First-principles data

DFT-r2SCAN predicts that trigonal CsSnGaCl₆ (P312, No. 149) has a formation energy of -1.46 eV/atom.

SevenNet-0+D3(BJ) (machine-learned potential) gives baddeleyite-type NbNO (P21/c) a formation energy of -1.73 eV/atom.

vdW-DF-cx gives Sb3Al2AsN2P2 (Cm) a formation energy of -0.04 eV/atom.

PET-OMAD-S (machine-learned potential) gives Ba3Mg2 (P-3m1) a formation energy of 0.01 eV/atom.

r²SCAN-L gives TiNbSiGe (Pmm2) a formation energy of -0.30 eV/atom.

DFT-r2SCAN gives orthorhombic BaCaSnO₄ (Cmcm, No. 63) a formation energy of -2.55 eV/atom.

DFT-r2SCAN gives HfTaIn4 (P4/mmm) a formation energy of -0.08 eV/atom.

DFT-HSE06 predicts that orthorhombic NbZr₂TiN₂ (Amm2, No. 38) (remark: doubtful: it includes the strain energy of another functional's geometry) has a formation energy of -1.26 eV/atom.